First-principles data

crystal	symmetry	case	method	remark	N(E) within ~0.2 eV of EF [states/eV per atom]
AgCuNiSn (100) surface	Pmn21, #31	d_slab = 6.7 Å	PBE	doubtful	0.608
PbTiTe3	R3m	sheet, 1 layer	PBE	-	0.528